DFT results

[DFT (r2SCAN)] Ga35VN36 in P3m1, no. 156: shear modulus G = 111 GPa, Young's modulus = 281 GPa
[DFT (r2SCAN)] Ni2Ir in Immm, no. 71: shear modulus G = 118 GPa, Young's modulus = 306 GPa
[DFT (r2SCAN)] LiTiNbO5 in Pnma, no. 62: shear modulus G = 59 GPa, Young's modulus = 155 GPa
[DFT (r2SCAN)] Bi6VO12 in R-3, no. 148: shear modulus G = 25 GPa, Young's modulus = 69 GPa
[r2SCAN+rVV10] PbCd2Cl6 in P-31m, no. 162: shear modulus G = 12 GPa, Young's modulus = 32 GPa
[r2SCAN+rVV10] TaCr2 in P63/mmc, no. 194: shear modulus G = 91 GPa, Young's modulus = 245 GPa
[DFT (r2SCAN)] Pa3Mn2Al3 in C2/m, no. 12: shear modulus G = 59 GPa, Young's modulus = 148 GPa
[r2SCAN+rVV10] BaPb15Se16 in Im-3m, no. 229: shear modulus G = 29 GPa, Young's modulus = 73 GPa